formula	space group	theory	result
SrZnSi2N4	P21	r²SCAN	magnetization M 0.0 Bohr magnetons per atom
monoclinic Fe7Mg2Mn3O16	Cm	r²SCAN+U	mean atomic volume 11 Å³/atom
(211)-oriented cubic Rh2ScTi surface	Fm-3m	r²SCAN	surface formation energy 1.8 J m⁻²
orthorhombic Lu2O4Pb	Cmcm	r²SCAN	decomposition energy (negative if stable) 120 meV/atom